BLYP gives the (11-20) surface of CoPtNiSi3 (R3m) (7.4 Å film) (remark: doubtful: the cells may differ in a second way, such as a distortion that only some of them made, so their differences needn't come from the stated change) a density of states within about 0.2 eV of the Fermi energy of 0.533 states/eV per atom.
HSE06 predicts that Ni2CeSi2 (No. 139) has a density of states within about 0.2 eV of the Fermi energy of 0.561 states/eV per atom.
PBEsol predicts that the (100) surface of ScHfTi2Sb2 (I4mm) (5.9 Å film) has a density of states within about 0.2 eV of the Fermi energy of 1.616 states/eV per atom.
PBEsol predicts that a (11-20) film of W2C (about 10 Å thick, with Nb for the outermost W) has a density of states within about 0.2 eV of the Fermi energy of 0.586 states/eV per atom.
r2SCAN gives the (0 1 0) surface plane of PdPt5Ge2Si (No. 38) (5.7 Å film) a density of states within about 0.2 eV of the Fermi energy of 0.534 states/eV per atom.
rev-vdW-DF2 predicts that the (100) surface of Pt2Cu13 (P-1) (10.6 Å film) has a density of states within about 0.2 eV of the Fermi energy of 0.353 states/eV per atom.
r2SCAN+SOC predicts that the (0 0 1) surface plane of Bi2SnBa2 (No. 71) (5.1 Å film) has a density of states within about 0.2 eV of the Fermi energy of 0.959 states/eV per atom.
HSE06 gives the (1 0 0) surface plane of InAgAuPd (No. 119) (8.3 Å film) a density of states within about 0.2 eV of the Fermi energy of 0.298 states/eV per atom.
PBEsol predicts that TiNb3Ga2 (Cmmm) has a density of states within about 0.2 eV of the Fermi energy of 0.757 states/eV per atom, an arithmetic mean of the Voigt and Reuss shear moduli of 59.51 GPa, an isotropic Young's modulus in the Voigt–Reuss–Hill (VRH) scheme of 158.7 GPa, a polycrystalline Poisson's ratio ν (Hill average) of 0.334, a v_L (polycrystal) of 5.480 km s⁻¹ and an aggregate shear-wave velocity V_S of 2.737 km s⁻¹.
LDA predicts that the (1 1 0) surface plane of AlZnIr2 (No. 225) (6.3 Å film) (remark: doubtful) has a density of states within about 0.2 eV of the Fermi energy of 0.737 states/eV per atom.
HSE06 predicts that a film with its surfaces parallel to the (101) planes of AuTa (about 8 Å thick ({221} on the underlying cubic axes)) has a density of states within about 0.2 eV of the Fermi energy of 0.414 states/eV per atom.
HSE06 gives a film with its surfaces parallel to the (0001) planes of In2AgNi2 (about 10 Å thick (on the ordered crystal's own axes), with Bi for the outermost In) a density of states within about 0.2 eV of the Fermi energy of 0.353 states/eV per atom.
PBEsol gives the (0 0 1) surface plane of Pt3Ti2 (No. 63) (9.2 Å film) a density of states within about 0.2 eV of the Fermi energy of 0.667 states/eV per atom.
HSE12s gives W5Ag2 (C2/m) a density of states within about 0.2 eV of the Fermi energy of 0.413 states/eV per atom.
PBEsol gives the (010) surface of TiMo3 (Immm) (4.4 Å film) a density of states within about 0.2 eV of the Fermi energy of 1.452 states/eV per atom.
LDA predicts that the (1 1 1) surface plane of Rh6Ca2B (No. 225) (4.7 Å film) has a density of states within about 0.2 eV of the Fermi energy of 1.329 states/eV per atom.
r2SCAN+SOC predicts that ZnCo4 (No. 87) has a density of states within about 0.2 eV of the Fermi energy of 0.703 states/eV per atom, a highest spin magnetic moment among all atomic sites of 1.798 Bohr magnetons and a maximum absolute local orbital moment of 0.074 Bohr magnetons.
HISS+SOC predicts that PtRuTa2 (No. 139) has a density of states within about 0.2 eV of the Fermi energy of 0.518 states/eV per atom and a Fermi-surface average of v_F of 6.627 10⁵ m/s.
HSE06 gives the (1 0 0) surface plane of PdFeP (No. 129) (9.0 Å film) a density of states within about 0.2 eV of the Fermi energy of 0.180 states/eV per atom, a spin polarization near the Fermi level of 9.68 % and a highest spin magnetic moment among all atomic sites of 2.645 Bohr magnetons.
optPBE-vdW gives Ru2LaGeSi (No. 107) a density of states within about 0.2 eV of the Fermi energy of 0.432 states/eV per atom.
PBEsol predicts that a (010) film of PtAg3 (about 8 Å thick ({110} on the underlying cubic axes), with Cu for the outermost Ag) has a density of states within about 0.2 eV of the Fermi energy of 0.419 states/eV per atom.
optPBE-vdW gives the (10-11) surface plane of NbLa6O12 (No. 148) (13.2 Å film) a density of states within about 0.2 eV of the Fermi energy of 0.513 states/eV per atom.
mBEEF predicts that the (0001) surface plane of Zn4Cu2Mg (No. 166) (6.2 Å film) (remark: doubtful) has a density of states within about 0.2 eV of the Fermi energy of 0.385 states/eV per atom.
vdW-DF2 predicts that the (10-11) surface plane of dititanium nitride (Ti2N) (No. 162) (9.7 Å film) has a density of states within about 0.2 eV of the Fermi energy of 0.989 states/eV per atom.
r2SCAN predicts that GaCu2Ni3 (No. 65) has a density of states within about 0.2 eV of the Fermi energy of 0.546 states/eV per atom.
r2SCAN+SOC gives the (1 0 0) surface plane of Ir2Mg2Si (No. 127) (9.1 Å film) (remark: doubtful) a density of states within about 0.2 eV of the Fermi energy of 0.475 states/eV per atom.
r2SCAN gives the (10-10) surface of Mg3Y3Au2Ga (P-62m) (6.6 Å film) a density of states within about 0.2 eV of the Fermi energy of 0.956 states/eV per atom.
r2SCAN+rVV10 predicts that the (11-20) surface plane of Ni2PtCoSi5 (No. 156) (5.6 Å film) has a density of states within about 0.2 eV of the Fermi energy of 0.390 states/eV per atom.
LDA predicts that Co4Rh (No. 139) has a density of states within about 0.2 eV of the Fermi energy of 1.489 states/eV per atom, a spin polarization near the Fermi level of -25.87 % and a highest spin magnetic moment among all atomic sites of 1.582 Bohr magnetons.
r2SCAN+SOC gives the (11-20) surface plane of PtMg4Si2 (No. 166) (4.4 Å film) a density of states within about 0.2 eV of the Fermi energy of 0.415 states/eV per atom.
MVS predicts that the (1 1 0) surface plane of Pt3Sb2 (No. 72) (11.1 Å film) has a density of states within about 0.2 eV of the Fermi energy of 0.396 states/eV per atom.
PBEsol gives the (0 0 1) surface plane of AlY2 (No. 62) (18.7 Å film) a density of states within about 0.2 eV of the Fermi energy of 1.029 states/eV per atom.